Computed values

α-cristobalite SiO2(101) with 4.9 single silanols per nm², C atom (in C12H14Hf; bonded to H, 2 C and Hf; one of 8 alike) of the adsorbed product of the step O-Hf(MeCp)2(OMe)* + H → O-Hf(MeCp)2* + MeOH (earlier: Hf(MeCp)2Me(OMe) binds at O-H and loses Me as CH4), coverage 0.61 per nm² | r2SCAN+rVV10 (remark: the product may have lower forms) | internuclear distance of the carbon-hydrogen bond 1.08 angstrom | interatomic distance between bonded C atoms 1.42 angstrom | internuclear distance of the carbon-hafnium bond 2.47 angstrom | Δz above the uppermost heavy atom of the adsorbate-free surface 3.3 angstrom
bare Si(100), with buckled dimers (p(2×2)), C atom (in C4H10Al; bonded to 3 H and C; one of 2 alike) of reacted AlEt3 (split into C4H10Al (on Si) and C2H5 (on Si)), coverage 0.85 per nm² | r2SCAN+rVV10 (remark: other products may be lower) | internuclear distance of the carbon-hydrogen bond 1.09 angstrom | interatomic distance between bonded C atoms 1.53 angstrom | Δz above the uppermost heavy atom of the adsorbate-free surface 4.1 angstrom
bare Ru(0001), C atom (in C8H8O2Ru; bonded to H, 2 C and Ru; one of 4 alike) of reacted tricarbonyl(1,3-cyclohexadiene)ruthenium (split into C8H8O2Ru (on Ru) and CO (on Ru)), coverage 0.99 per nm² | r2SCAN+rVV10 (remark: other products may be lower) | internuclear distance of the carbon-hydrogen bond 1.08 angstrom | shortest C-C bond distance 1.41 angstrom | maximum bond distance r$_{max}$(C–C) 1.51 angstrom | internuclear distance of the carbon-ruthenium bond 2.23 angstrom | Δz above the uppermost heavy atom of the adsorbate-free surface 4.1 angstrom
beta-trisilicon tetranitride, hydrogen in an interstitial position adjacent to a substitutional carbon impurity at the nitrogen site (H$_\text{i}$–C$_\text{N}$), defect charge 0, Cs point symmetry | HSE06 at r2SCAN's lattice | d(C–H) at the defect 1.106 angstrom